Simulation summary

Calculations on cubic diamond (carbon) ((001)-plane biaxial strain: -0.5%) with PBE+D4 yield a frequency of the lowest Γ-point optical mode (negative values denote imaginary frequencies) of 1314 cm⁻¹, an average ε<sub>∞</sub> of 5.819, a mean long-wavelength refractive index of 2.412 and a double refraction (n<sub>e</sub> − n<sub>o</sub>) of 0.015. When unstrained C (diamond, Fd-3m) is measured, the electronic permittivity is 5.5 (table mostly at 300 K) and the refractive index is 2.4172 (yellow light). When unstrained C (graphite, P63/mmc) is measured, the size of the birefringence is 0.5 (single crystal).

Calculations on Ge2Sc2Te5 [Cm] with MACE-MPA-0 (machine-learned potential) yield a frequency of the lowest Γ-point optical mode (negative values denote imaginary frequencies) of 22.08 cm⁻¹.

Calculations on tetragonal Ru<sub>2</sub>SrAs<sub>2</sub> [I4/mmm, #139] (-3% axial strain in the [100] direction) with DFT-r2SCAN yield a frequency of the lowest Γ-point optical mode (negative values denote imaginary frequencies) of 90.82 cm⁻¹.

With DFT-PBEsol, we obtain for NaBi3 [Pm-3m] a frequency of the lowest Γ-point optical mode (negative values denote imaginary frequencies) of 42.14 cm⁻¹.

Calculations on tetragonal Co<sub>3</sub>Cu [P4/mmm, #123] with DFT-PBEsol yield a frequency of the lowest Γ-point optical mode (negative values denote imaginary frequencies) of 146.8 cm⁻¹.

Calculations on monoclinic Si<sub>2</sub>GeSn [Pm, #6] ((010)-plane biaxial strain: +3%) with DFT-PBE yield a frequency of the lowest Γ-point optical mode (negative values denote imaginary frequencies) of 48.75 cm⁻¹.

With PET-MAD-S 1.6 (machine-learned potential), we obtain for YScN2 [P4/mmm] a frequency of the lowest Γ-point optical mode (negative values denote imaginary frequencies) of 36.71 cm⁻¹.

Calculations on matlockite-type yttrium oxide chloride (shear strain of +3.38% between the [001] and [100] directions) with DFT-PBE yield a frequency of the lowest Γ-point optical mode (negative values denote imaginary frequencies) of 82.01 cm⁻¹, an average ε<sub>∞</sub> of 4.255 and a mean long-wavelength refractive index of 2.063.

Calculations on YFeO3 [Pm-3m] with PET-OMat-S (machine-learned potential) yield a frequency of the lowest Γ-point optical mode (negative values denote imaginary frequencies) of -178.8 cm⁻¹.

With PET-OMAD-S (machine-learned potential), we obtain for Y4Pd4InBi [P4/m] a frequency of the lowest Γ-point optical mode (negative values denote imaginary frequencies) of 57.89 cm⁻¹.

Calculations on cubic WO<sub>3</sub> (tungstia) [Pm-3m, #221] with DFT-PBE yield a frequency of the lowest Γ-point optical mode (negative values denote imaginary frequencies) of -276.1 cm⁻¹.

Calculations on rhombohedral AlGaSc<sub>2</sub>N<sub>4</sub> [R3m, #160] (at a pressure of 6 GPa) with DFT-PBE yield a frequency of the lowest Γ-point optical mode (negative values denote imaginary frequencies) of 117.6 cm⁻¹, an average ε<sub>∞</sub> of 9.023 and a mean long-wavelength refractive index of 3.004.

Calculations on trigonal ZnHgS<sub>2</sub> [P3m1, #156] with SevenNet-l3i5 (machine-learned potential) yield a frequency of the lowest Γ-point optical mode (negative values denote imaginary frequencies) of 43.07 cm⁻¹.

Calculations on trigonal Ga<sub>3</sub>InTeSe<sub>3</sub> [P3m1, #156] (+2% axial strain in the [11-20] direction) with PBE+D3(BJ) yield a frequency of the lowest Γ-point optical mode (negative values denote imaginary frequencies) of 17.17 cm⁻¹.

Calculations on ordered HgS0.25Se0.25Te0.5 [#160] with Stillinger-Weber (force field) yield a frequency of the lowest Γ-point optical mode (negative values denote imaginary frequencies) of 28.40 cm⁻¹.

With PET-MAD-S 1.6 (machine-learned potential), we obtain for tetragonal WSi2 [I4/mmm] (-2.4% uniaxial strain along [001]) a frequency of the lowest Γ-point optical mode (negative values denote imaginary frequencies) of 270.5 cm⁻¹.